First-principles data

Compound  Symmetry  System  Method  Remark  Result
amorphous InGaZnO4  -  O atom (bonded to 1 Ga and 3 Zn; 3.56 Å from the defect) at an O vacancy (charge +2; the missing O was bonded to 1 In, 1 Ga and 1 Zn; nearest metals In at 2.2 Å, Ga at 2.4 Å, Zn at 2.7 Å, Zn at 2.8 Å and In at 3.2 Å)  r2SCAN  such values missed their lab check; a learned potential made the glass  ¹⁷O C_Q 3.22 MHz; electric field gradient asymmetry parameter 0.62
amorphous SiO2 with 4.1 OH per nm²  -  band of the Hf-Cl stretch of Cl bonded to Hf (mixed with the torsion of OH bonded to Si; one mode per cell) at the reacting site after the step O-H* + HfCl4 → O-HfCl3* + HCl, 1.5 nm² cell  rev-vdW-DF2  such values missed their lab check in r2SCAN+rVV10; one small patch, and a learned potential made the glass; the product may have lower forms  wave number (harmonic) 383 cm⁻¹
amorphous Si2N2O  -  reaction Si-O + HBr → Si-Br + H-O of one molecule with one Si-O bond, at one 1.6 Å bond picked as typical, with the attacked Si bonded to 3 O and 1 N, and the leaving O to 2 Si at an angle of 145° to the bond  rev-vdW-DF2 on r2SCAN+rVV10 geometries  not checked against measurements; a learned potential made the glass; other bonds change too  energy of the unreacted molecule adjacent to the bond vs. the isolated molecule and guest-free glass 2.76 eV
bare tungsten(110)  -  reaction Hf(OtBu)4 → Hf(OtBu)3* + OtBu* (Hf(OtBu)4 = tetrakis(tert-butoxo)hafnium) at a full inhibitor layer of acetic acid (bound by AcOH → C2H3O2* + ½ H2; 7.4 per nm²), less one molecule per cell,, 1.48 nm² surface unit cell  rev-vdW-DF2//r2SCAN+rVV10  not checked against measurements; from a constrained structure, not a true saddle; the inhibitors move aside, over an unknown barrier  saddle-point energy relative to the isolated reactants 5.43 eV; surface reaction barrier starting from the adsorbed state 5.94 eV; shift of the transition-state energy by the inhibitor, inhibited less uninhibited surface, each at its best site 7.66 eV
CHNH* dissociation into CH* and NH* on the Al/Sc-terminated Al$_{3}$Sc(111) surface  -  -  rev-vdW-DF2  not checked against measurements  reaction energy E$_{rxn}$, non-interacting separate adsorbates -0.76 eV
clean Ge(001)-2×1 with −1.5% in-plane biaxial strain  -  reaction BH3(g) → BH2* + H* (dissociative adsorption) at the two atoms of one dimer (bare Ge and bare Ge), surface cell area 2.48 nm²  RPBE//r2SCAN+rVV10  r2SCAN+rVV10 missed its lab check on barriers; other bonds change too  reverse barrier 0.17 eV
bulk P4mm PbTiO$_{3}$  -  at -3% biaxial strain in its (001) plane  r2SCAN+rVV10  not checked against measurements  edge a of its 5-atom cell 3.762 Å; edge b of its 5-atom cell 3.762 Å; edge c of its 5-atom cell 4.567 Å
gaseous PtMe2⁻  -  doublet, anion of: dimethylplatinum  ωB97X-D3(BJ)  -  q$_{Hirshfeld}$(Pt) -0.18 e; Hirshfeld partial charge on each Me ligand -0.41 e; Hirshfeld spin population ρ$_{spin}$(Pt) 0.73; Hirshfeld ρ$_{s}$ per Me ligand 0.14
YNiSn  No. 62  r2SCAN cell and atomic positions, with c > a > b  r2SCAN + Boltzmann transport with a constant mean free path  this method missed its lab check; so anisotropic that a polycrystal's value can lie far from the mean  apparent carrier concentration from the magnitude of the mean Hall coefficient at 295 K 2.43 ×10²² cm⁻³; 295 K Hall mobility per nm of MFP 1.46 cm²/Vs
hydrogenated silicon nitride glass (SiN:H, H atomic fraction 20%) represented by Si$_{44}$N$_{62}$H$_{26}$  -  reaction Si-N + HF → Si-F + H-N of one molecule with one Si-N bond, for one 1.78 Å bond chosen for a low-energy transition state, attacked Si bonded to 4 N, leaving N bonded to 1 H and 2 Si at 112° and 133° to that bond  r2SCAN+rVV10  this method missed its lab check on reaction energies; the glass is a bond-switching model; the attacked bond doesn't fully break  Gibbs free energy of reaction at 25 °C with each gas at 1 bar -0.15 eV; Gibbs free energy of reaction at 400 °C with each gas at 1 bar 0.45 eV; Gibbs free energy of reaction at 900 °C with each gas at 1 bar 1.23 eV
the reactant complex of the gas-phase protolysis RuCl4 + CH3OH → Ru(CH3O)Cl3 + HCl  -  singlet  ωB97X-D3(BJ)  a ground state's spin is unsure  entropy relative to the separated reactants at 298 K and 1 bar -149.0 J/(mol K)
CH$_{3}$CH$_{2}$CH$_{3}$ adsorbed on an aluminum-terminated γ-TiAl(110) slab  -  -  rev-vdW-DF2  -  d(C–C) in the adsorbate 1.53 Å
the aqueous equilibrium [Cd(H2O)7]²⁺ + Cl⁻ ⇌ [CdCl(H2O)5]⁺ + 2 H2O  -  -  PBE0-D3(BJ)/SMD//B3LYP-D4 with 12 explicit outer waters  the same calculation in ωB97M-V/SMD missed its lab check; the method's mean absolute error on like measurements is 2.2 log units  decadic logarithm of the complexation constant at 25 °C 5.1
otherwise H-covered 4H-SiC(000-1) with bilayer steps  -  reaction SiHCl3(g) → SiHCl2* + Cl* (dissociative adsorption; SiHCl2 goes to the C atom and Cl to the Si atom) at an atom of a step's edge and a top atom bonded to it (bare Si and bare C), 2.62 nm² cell  RPBE//r2SCAN+rVV10  r2SCAN+rVV10 missed its lab check on barriers  barrier height referenced to the adsorbed state 0.11 eV; energy of the transition state above the separated reactants 0.33 eV; reverse barrier 2.41 eV; overall activation energy, largest rise from any state to a later one 0.33 eV
Si  -  substitutional B atom neighboring Cr in an interstitial position, ground-state configuration in each charge state  DD-r2SCAN  -  relaxation volume (charge state +1, electron reservoir at the VBM) -8.6 Å^3; relaxation volume at charge +1, Fermi level at the bottom of the conduction band -11.3 Å^3; lowest (most negative or least positive) strain derivative of the formation energy among defect orientations, (001) biaxial tension, charge state +1, Fermi level at the valence band maximum 34 meV/%; max. slope of formation energy vs. (001) biaxial tensile strain across orientational variants of the defect, q = +1, E$_{F}$ = VBM 84 meV/%; strain sensitivity of the defect formation energy under [110] uniaxial tensile stress, signed minimum over orientations (q = +1, Fermi level at VBM) 2 meV/%; formation energy change per unit tensile strain under [110] uniaxial stress, highest value over orientations, q = +1, E$_{F}$ at the valence band maximum 51 meV/%
diamond (C)  -  substitutional Al atom neighboring a substitutional As atom, ground-state configuration in each charge state  HSE06  the pair may not be bound  lowest eigenvalue of the elastic dipole tensor in charge state +1, with the Fermi level at the VBM (positive for lattice expansion) 30.8 eV; elastic dipole P$_{mid}$ (intermediate eigenvalue, positive for outward expansion of the crystal), charge +1, E$_{F}$ = VBM 66.2 eV; highest elastic dipole principal value for the defect with charge +1, Fermi level at the top of the valence band (expansion positive) 66.2 eV
one Br-for-Si substitution 3.1 Å deep in PtSi(011) with Si termination  -  axes chosen so that b < a < c  BEEF-vdW on rescaled rev-vdW-DF2 geometries  the same calculation in rev-vdW-DF2 missed its lab check on pure metals  substitution energy ΔE$_{sub}$ (Br source: HBr gas minus 0.5 H$_{2}$, Si sink: solid Si) 3.35 eV; segregation energy ΔE$_{seg}$ referenced to a like site 5.1 Å beneath the surface (negative values favour this site) 0.16 eV
Hf$_{0.5}$Zr$_{0.5}$O$_{2}$:(Gd,Ta) in the polar Pca2₁ phase, on 12.5% and 12.5% of cation sites respectively  -  zero external stress, single Hf$_{12}$Zr$_{12}$Gd$_{4}$Ta$_{4}$O$_{64}$ SQS cell, concerted ferroelectric switching by O migration across the cation layers via Pbcm  r2SCAN+rVV10  not checked against measurements  energy barrier for polarization reversal 127.5 meV per formula unit; energy difference between the reversed and initial states at fixed dopant positions 0.4 meV per formula unit; c-axis spontaneous polarization, half the polarization change on switching 66.9 μC/cm²
the reaction NbBr5(g) + 13/4 SiH3N(CH3)2(g) → NbSi2(s) + 5/4 SiBr4(g) + 13/4 CH3NCH2(g) + 13/2 H2(g)  -  -  CCSD(T) with measured sublimation enthalpies and rev-vdW-DF2's formation energy of the solid  -  enthalpy change of the reaction at 298 K 1.23 eV
unsupported 4-cation-layer slab model of the (01$\bar{1}$2) surface of α-Ga$_{2}$O$_{3}$ (corundum, R$\bar{3}$c)  -  Miller indices referred to a 5.0 × 5.0 × 13.4 Å cell, clean surface  r2SCAN+rVV10  not checked against measurements  average nearest-neighbour bond length in cation plane 1 counted inwards from the surface (mean of upper and lower faces) 1.942 Å; average nearest-neighbour bond length in cation plane 2 counted inwards from the surface (mean of upper and lower faces) 1.985 Å
CoSi  No. 198  C incorporated on the Si sublattice  PBEsol  not checked against measurements  formation energy relative to the most stable C site in the extreme Co-rich limit, where a native defect has zero formation energy 0.00 eV; formation energy relative to the most stable C site in the extreme Si-rich limit, where a native defect has zero formation energy 0.84 eV; ΔE$_{f}$ relative to the most stable C site (midpoint chemical potentials) 0.00 eV
MgO  Fm-3m  Zr on Mg's site, charge +2, atom: O with 1 Zr at 2.09 Å and 5 Mg at 2.16 to 2.17 Å, 2.1 Å from the defect  r2SCAN ΔSCF  such values missed their lab check  ΔE$_{B}$(O 1s) relative to the perfect crystal 1.49 eV; initial-state component of the oxygen 1s XPS chemical shift, referenced to the defect-free host 1.83 eV; screening contribution to the O 1s binding-energy shift with respect to the pristine crystal -0.34 eV
Ta$_{2}$Si  No. 140  randomly distributed substitutional Si on Ta sites, Ta-site fraction 9%, overall site fraction 6.2/100, no phonons, direction-averaged  r2SCAN + Kubo-Greenwood on PBEsol geometries  not checked against measurements; spin-orbit coupling, which is left out, would probably raise it  electrical resistivity in the T → 0 limit 119 uOhm cm; specific residual resistivity of the defects ρ$_{0}$/c 19 μΩ cm per % of sites
amorphous In-Ga-Zn oxide (In:Ga:Zn = 1:1:2)  -  Zn atom (bonded to 4 O; 2.75 Å from the defect) at an O vacancy (charge +2; the missing O was bonded to 1 In, 1 Ga and 2 Zn; nearest metals Zn at 2.4 Å, In at 2.5 Å, Zn at 2.7 Å, Zn at 2.9 Å and Ga at 3.0 Å)  LAK on r2SCAN geometries  such values missed their lab check; a learned potential made the glass; includes a lasting rearrangement of the glass  ⁶⁷Zn quadrupolar coupling constant C_Q 35.6 MHz
gaseous RuI  -  name: ruthenium monoiodide  B2GP-PLYP-D3(BJ)//ωB97X-D3(BJ)  not checked against measurements  vertical ionisation energy (VIE) 7.80 eV; first adiabatic ionization energy 7.79 eV; electron affinity (adiabatic) 1.55 eV
AgCl(NH$_{3}$)(g) dissociating to AgCl(g) and NH$_{3}$(g)  -  -  ωB97M-V//ωB97X-D3(BJ)  not checked against measurements  bond dissociation energy (BDE) at 0 K 1.20 eV
TiN(100) (clean surface)  -  reaction [CH3O]* + Mo(NtBu)2(NMe2)2 → NMe2* + [CH3O]Mo(NtBu)2(NMe2) (Mo(NtBu)2(NMe2)2 = bis(tert-butylimido)bis(dimethylamido)molybdenum) at a full inhibitor layer of trimethoxy(propyl)silane (bound by Si(nPr)(OMe)3 → SiC5H13O2* + CH3O*; 1.7 per nm²), less one molecule per cell,, 1.78 nm² surface unit cell  r2SCAN+rVV10  not checked against measurements; from a constrained structure, not a true saddle; the constraint may raise the top; the products lie above the transition state  saddle-point energy relative to the isolated reactants -0.03 eV
Cs$_{4}$Au$_{7}$Sn$_{2}$  No. 166  r2SCAN-relaxed structure  r2SCAN + spin-orbit coupling  -  Sharvin conductance per unit area through the (0001) plane 0.181 ×10¹⁵ S/m²; Sharvin conductance per unit area through the (10$\bar{1}$0) plane 0.120 ×10¹⁵ S/m²; Sharvin conductance per unit area through the (11$\bar{2}$0) plane 0.117 ×10¹⁵ S/m²; Sharvin conductance per unit area through the (10$\bar{1}$1) plane 0.125 ×10¹⁵ S/m²
the CsCl-type RuSi(110) / 4 atomic planes of hcp Ru(0001) / CsCl-type RuSi(110) junction  -  listed from the bottom up, matched at 8:15:8 surface cells, strained by up to 1.1%, close-packed rows parallel  r2SCAN  an idealized interface  interlayer spacing (between the Ru and the upper RuSi) 2.20 Å; minimum Ru–Si separation between Ru and the overlying RuSi 2.43 Å; shortest Ru-Ru distance (between the Ru and the upper RuSi) 2.66 Å
reaction Mo(Cp)* → Mo(cyclo[CCHCHCHCH])* + H* on Mo(321)  -  -  harmonic transition-state theory on optB88-vdW//rev-vdW-DF2  the same calculation in rev-vdW-DF2 missed its lab check on barriers  log10 k$_{f}$(200 °C) in s⁻¹ 9.2; log10 k$_{f}$(300 °C) in s⁻¹ 9.9; log10 k$_{f}$(400 °C) in s⁻¹ 10.5; log10 of the reverse reaction rate per site in s⁻¹ at unit coverages and 300 °C 4.1
homogeneous gas-phase silylation step InCl$_{3}$ + SiH$_{4}$ → In(SiH$_{3}$)Cl$_{2}$ + HCl  -  -  PW6B95-D3(BJ)//ωB97X-D3(BJ)  not checked against measurements  ΔH$_{r}$(T = 298 K) 51.3 kJ/mol
reaction Ni(cyclo[C(CHCH3)CHCHCHCH])(EtCp)* → Ni(EtCp)* + cyclo[C(CHCH3)CHCHCHCH]* on Al/Ni-terminated NiAl(110)  -  -  harmonic transition-state theory on optB88-vdW//rev-vdW-DF2  the same calculation in rev-vdW-DF2 missed its lab check on barriers; no saddle, as the path falls straight to the products  log10 k$_{f}$(200 °C) in s⁻¹ 11.6; log10 k$_{f}$(300 °C) in s⁻¹ 11.9; log10 k$_{f}$(400 °C) in s⁻¹ 12.1; log10 of the reverse reaction rate per site in s⁻¹ at unit coverages and 300 °C 1.0